DFT results

## CuGa2AsTe2 [I-4m2], substitutional O impurity at the As site (O_As)
hybrid DFT (HSE06) results
transition level above valence band (+1/-1): 0.27 eV
transition level below conduction band (+1/-1): 0.67 eV

## antiperovskite Ca3BiN, interstitial Bi (Bi_i)
hybrid DFT (HSE06) results
transition level above valence band (0/-1): 0.07 eV
transition level below conduction band (0/-1): 0.98 eV

## CeHf3O8 [P-1], interstitial O (O_i)
r2SCAN with HSE06 band edges results
transition level above valence band (+2/+1): 0.69 eV

## a-Zr33.33O66.67 (at.%), substitutional Co impurity at the Zr site (Co_Zr), avg. over sites
hybrid DFT (HSE06) results
remark: this method failed its lab check; a learned potential made the glass
transition level above valence band (-1/-2): 2.20 eV
transition level below conduction band (-1/-2): 3.00 eV
transition level above valence band (-2/-3): 5.04 eV
transition level below conduction band (-2/-3): 0.17 eV

## antipolar orthorhombic HfO2, substitutional Nb impurity at the Hf site (Nb_Hf)
r2SCAN with HSE06 band edges results
transition level above valence band (+1/0): 4.01 eV
transition level below conduction band (+1/0): 1.96 eV
transition level below conduction band (0/-1): 1.45 eV

## monoclinic SiAs [C2/m], substitutional O impurity at the As site (O_As), atomic position 4i: 0.33, 0, 0.33
DD-RSH-CAM results
transition level above valence band (+1/-1): 0.40 eV
transition level below conduction band (+1/-1): 1.18 eV

## LiBa2ReN4 [P21/m], interstitial Ba (Ba_i)
r2SCAN with HSE06 band edges results
remark: further charges may be stable
transition level above valence band (+2/+1): 2.61 eV
transition level below conduction band (+2/+1): 0.21 eV
transition level above valence band (+1/0): 2.77 eV

## K2AgSb3O9 [Pn-3], substitutional Cr impurity at the Sb site (Cr_Sb)
hybrid DFT (HSE06) results
transition level above valence band (+1/0): 0.22 eV
transition level below conduction band (+1/0): 2.70 eV

## Cu2SiTe3 [Cc], Tb on Cu's site, site 4a at 0 0.09 0
hybrid DFT (HSE06) results
remark: further charges may be stable; 4f levels left out
transition level above valence band (+2/0): 0.15 eV
transition level below conduction band (+2/0): 0.72 eV

## In2AlAs3 [I-4m2], interstitial H atom (H_i)
DD-RSH-CAM results
transition level above valence band (+1/-1): 0.91 eV
transition level below conduction band (+1/-1): 0.34 eV

## tetragonal LaNbO4, substitutional W impurity at the Nb site (W_Nb)
hybrid DFT (HSE06) results
transition level above valence band (0/-1): 5.08 eV
transition level below conduction band (0/-1): 0.69 eV

## rhombohedral LaAlO3 [R-3c], Mg on Al's site next to N on O's site
DFT (r2SCAN) results
remark: Mg_Al–N_O(+1) is lower with its parts further apart
transition level above valence band (+2/+1): 0.57 eV
transition level above valence band (+1/-1): 0.74 eV

## SrAs [P-62m], substitutional O impurity at the As site (O_As), 4h site at (1/3, 2/3, 0.21)
DD-RSH-CAM results
remark: further charges may be stable
transition level above valence band (+1/-1): 0.33 eV
transition level below conduction band (+1/-1): 0.53 eV

## Y5ScN6 [C2/m], N-site vacancy (V_N), 8j, frac. coords. 0.24 0.34 0.75
hybrid DFT (HSE06) results
transition level above valence band (+3/+2): 0.30 eV
transition level below conduction band (+3/+2): 0.76 eV

## Ge2SeS [Pmc21], Ga on Ge's site, site 2b at 0.5 0.36 0.25
hybrid DFT (HSE06) results
transition level above valence band (+1/0): 0.53 eV
transition level below conduction band (+1/0): 1.02 eV
transition level above valence band (0/-1): 0.55 eV
transition level below conduction band (0/-1): 1.00 eV

## Ba2Ge [Pnma], interstitial Ge (Ge_i)
hybrid DFT (HSE06) results
transition level above valence band (+1/0): 0.06 eV
transition level below conduction band (+1/0): 0.25 eV
transition level above valence band (0/-1): 0.28 eV
transition level below conduction band (0/-1): 0.04 eV

## La3CoWO6S3 [P63/m], substitutional F impurity at the O site (F_O)
hybrid DFT (HSE06) results
remark: further charges may be stable
transition level above valence band (+1/0): 1.14 eV
transition level below conduction band (+1/0): 0.83 eV

## Sr4As2O [I4/mmm], interstitial Sr (Sr_i)
r2SCAN+rVV10 with HSE06 band edges results
remark: further charges may be stable
transition level above valence band (+1/0): 1.82 eV

## chalcopyrite-ordered InGaAs2, In-site vacancy (V_In)
hybrid DFT (HSE06) results
transition level above valence band (+3/+1): 0.17 eV
transition level below conduction band (+3/+1): 0.70 eV
transition level above valence band (+1/-3): 0.64 eV
transition level below conduction band (+1/-3): 0.22 eV

## CsSnSe3 [P-1], substitutional N impurity at the Se site (N_Se), atomic position 2i: 0.19, 0.62, 0.61
hybrid DFT (HSE06) results
transition level above valence band (0/-1): 1.61 eV
transition level below conduction band (0/-1): 0.28 eV

## GeSb2Te4 [R3m], interstitial Sb (Sb_i)
hybrid DFT (HSE06) results
transition level above valence band (+3/+1): 0.25 eV
transition level below conduction band (+3/+1): 0.15 eV

## CrO3 [Ama2], O vacancy, site 4b at 0.25 0.28 0.13
r2SCAN+rVV10 with HSE06 band edges results
remark: further charges may be stable
transition level above valence band (+1/0): 1.97 eV
transition level below conduction band (+1/0): 1.44 eV

## Cu2MgGeTe4 [I-42m], substitutional Cr impurity at the Mg site (Cr_Mg)
hybrid DFT (HSE06) results
transition level above valence band (0/-1): 0.58 eV
transition level below conduction band (0/-1): 0.30 eV

## CdP4 [P21/c], P vacancy, site 4e at 0.4 0.6 0.1
hybrid DFT (HSE06) results
remark: further charges may be stable
transition level above valence band (+1/-1): 0.08 eV
transition level below conduction band (+1/-1): 0.95 eV